Calculated properties

W2MoC3Si3 [No. 107] / PBEsol / density of states within about 0.2 eV of the Fermi level: 0.381 states/eV per atom